| Compound | Space group | Case | Functional | Result |
|---|---|---|---|---|
| PdSbTe3 | C2/m | - | r2SCAN+rVV10 | theoretical band gap in the presence of spin-orbit coupling 0.00 eV |
| Ag0.5Cu0.5AlSe2 | I-42d | random alloy | HSE06 hybrid DFT | theoretical band gap in the presence of spin-orbit coupling 2.18 eV; theoretical band-gap bowing 0.36 eV |